DFT results

Within HSE06 on r²SCAN geometries, an In atom (bonded to 5 O; 3.28 Å from the defect) at interstitial H (charge -1; as H on metal; nearest metals Zn at 1.6 Å, In at 1.9 Å, Zn at 2.6 Å, Ga at 3.0 Å and In at 3.3 Å) in InGaZnO₄ (amorphous) (remark: such values missed their lab check, which had only other elements; a learned potential made the glass; usually not the lowest form at this charge) is found to have a ¹¹⁵In quadrupole coupling C_Q (eQV_zz/h) of 289 MHz.

A freestanding 1.8-nm-thick (110)-oriented thin film of cubic TiN (titanium nitride) [No. 225] (number of atomic layers N = 12) was studied in RPBE on rescaled r²SCAN geometries (remark: functionals differ widely on its moments), where its density of states at the Fermi level equals 0.497 states/(eV atom).

Mo(CO)6 adsorbed on a full inhibitor layer of 2,2,6,6-tetramethyl-3,5-heptanedione (enol) (bound by Hthd + NH2* → C11H19O2* + NH3; 1.7 per nm²) on amorphous Si3N4 with 4.3 NH2 and 4.3 NH per nm² (1.16 nm² cell) was studied in transition-state theory on ωB97M-V//r²SCAN+rVV10 (remark: not checked against measurements; one patch of a glass that a learned potential made; the slab has a lower form; with estimated vibrations), where its log10 k_des (k_des in s⁻¹) for desorption of the intact molecule at 150 °C equals 11.8 and its log10 k_des (k_des in s⁻¹) for desorption of the intact molecule at 250 °C equals 12.7.

Within PBEsol ΔSCF on r²SCAN+rVV10 geometries, a C atom (bonded to O and Co, and to Cu of the surface; one of 2 alike) of intact adsorbed CoCp(CO)2 on bare Cu(111) (coverage 1.14 per nm²) (remark: not checked against measurements) is found to have a C 1s binding energy plus the adsorbate-free surface's work function, minus the 1s binding energy of C bonded to O and Co in gas-phase CoCp(CO)2 of -1.89 eV.